Simulation summary

According to HSE06, a Va_Pb^× center in orthorhombic lead hafnate (space group Ima2) (pure-element reservoirs, 30-atom supercell) (remark: doubtful: it includes the strain energy of another functional's geometry) has a formation enthalpy of 3.93 eV.
According to BEEF-vdW, a Va_As^× center (site 3 of 4) in rhombohedral Al4As4B3P3 (space group R3m) (pure-element reservoirs, 56-atom supercell) (remark: doubtful: it includes the strain energy of another functional's geometry) has a formation enthalpy of 2.10 eV.
At the PBEsol level, a Pt_i^× center in tetragonal CaLa2Pt2 (space group P4/mbm) (pure-element reservoirs, 30-atom supercell) shows a formation enthalpy of -0.17 eV.
According to LDA, a neutral Se vacancy (site 3 of 3) in Cd5HgSSe5 (space group R3) (24-atom cell, from the pure elements) (remark: doubtful: it includes the strain energy of another functional's geometry) has a formation enthalpy of 2.71 eV.
According to r2SCAN, a Nb_Zr^× center in trigonal NbTaTe8Zr2 (space group P-3m1) (pure-element reservoirs, 36-atom supercell) (remark: doubtful: it includes the strain energy of another functional's geometry) has a formation enthalpy of 1.61 eV.
According to r²SCAN+SOC, an Ir_Ca^× center (15-fold site) in monoclinic Ca3Ir2Si4 (space group C2/m) (pure-element reservoirs, 27-atom supercell) (remark: doubtful: it includes the strain energy of another functional's geometry) has a formation enthalpy of 2.29 eV.
According to r²SCAN+rVV10, a Ni_Ru^× center (next to 1 Ni, 5 Ru and 7 Ta) in orthorhombic NiRu6Ta5 (space group Immm) (pure-element reservoirs, 24-atom supercell) has a formation enthalpy of 0.64 eV.
At the MACE-MPA-0+D3(BJ) (machine-learned potential) level, a Va_Ge^× center in monoclinic ordered Ge0.5Si0.5O2 (space group P2_1/c) (pure-element reservoirs, 36-atom supercell) shows a formation enthalpy of 10.96 eV.
At the HSE06 level, a S_Sn^× center in tetragonal FS2SnSr (space group P4/nmm) (pure-element reservoirs, 40-atom supercell) (remark: doubtful: it includes the strain energy of another functional's geometry) shows a formation enthalpy of 2.05 eV.
According to LDA, a Va_Al^× center (site 1 of 3) in trigonal Al3As3InP (space group P3m1) (pure-element reservoirs, 32-atom supercell) (remark: doubtful: it includes the strain energy of another functional's geometry) has a formation enthalpy of 4.39 eV.
At the PBEsol level, a neutral Cu vacancy in HfCuAl2 (space group P4/mmm) (32-atom cell, from the pure elements) shows a formation enthalpy of 1.85 eV.
According to r2SCAN, a neutral Ni vacancy (12-fold site) in Ni2Si (space group Pmmn) (36-atom cell, Si-rich) has a formation enthalpy of 0.24 eV.
According to mBEEF, a Va_Sb^× center (site 1 of 5) in monoclinic Ga8In2P5Sb5 (space group Cm) (pure-element reservoirs, 40-atom supercell) (remark: doubtful: it includes the strain energy of another functional's geometry) has a formation enthalpy of 2.52 eV.
At the LDA level, a neutral Al vacancy (site 6 of 8) in IrRh2Al8 (space group P1) (33-atom cell, from the pure elements) (remark: doubtful: it includes the strain energy of another functional's geometry) shows a formation enthalpy of 1.53 eV.
According to HSE06, a Va_La^× center (next to 6 Ni and 12 Pt) in trigonal LaNiPt4 (space group P-31m) (pure-element reservoirs, 36-atom supercell) (remark: doubtful: it includes the strain energy of another functional's geometry) has a formation enthalpy of 6.35 eV.
At the r²SCAN+D3(BJ)-ATM level, a Ti_Nb^× center in rhombohedral Al2C3Nb2Ti3 (space group R-3m) (pure-element reservoirs, 40-atom supercell) shows a formation enthalpy of -0.37 eV.